DFT results

The reaction PhCOOH → C7H5O2* + H* (by C-H scission; PhCOOH = benzoic acid) on bare (110) face of molybdenum (lateral cell area: 1.12 nm²) was studied in RPBE//r²SCAN+rVV10 (remark: not checked against measurements), where its energy change of reaction from isolated reactants to adsorbed products equals -1.37 eV. A Zn atom (bonded to 3 O; to 4 O without the defect; 3.26 Å from the defect) at an O vacancy holding two H (charge +2; as one H on metal and a hydroxyl; the missing O was bonded to 2 In and 1 Zn; nearest metals In at 2.0 Å, Zn at 2.5 Å, Zn at 2.8 Å, Zn at 3.7 Å and Ga at 4.0 Å) in low-density a-InGaZnO4 (ρ = 4.75 g/cm³) was studied in r²SCAN (remark: such values missed their lab check; a learned potential made the glass; includes a lasting rearrangement of the glass), where its C_Q(⁶⁷Zn) equals 50.9 MHz and its ηQ equals 0.12. An interstitial Ru atom (Ru_i) in ferroelectric orthorhombic hafnium oxide (in the most stable geometry along its diffusion pathway) was studied in HSE (remark: a rival form or path lies close; the supercell may bias an open shell's anisotropy; not checked against measurements), where its lowest principal elastic dipole moment at charge +1 and EF = Ev (positive sign: defect expands the lattice) equals 19.1 eV, its elastic dipole tensor, middle principal component, q = +1, EF at VBM, positive if the defect expands the lattice equals 21.5 eV and its most positive principal value of the elastic dipole tensor for charge state +1, Fermi level pinned at the VBM (positive for an expansive defect) equals 30.5 eV. Within r²SCAN+rVV10, the NbN/ZnO/NbN stack in short circuit ((0001)-oriented wurtzite film, N-terminated (111) electrodes) (thickness 8 cation planes, B1-NbN strained in plane to the ferroelectric, atomically sharp interfaces, monodomain) (remark: not checked against measurements; an electrode reconstructed; sensitive to the k-mesh; carriers spilled into the film in r2SCAN+rVV10, so barriers and fields reflect a pinned band edge, not the interface) is found to have a displacement field D in the middle of the film of 87.7 μC/cm2.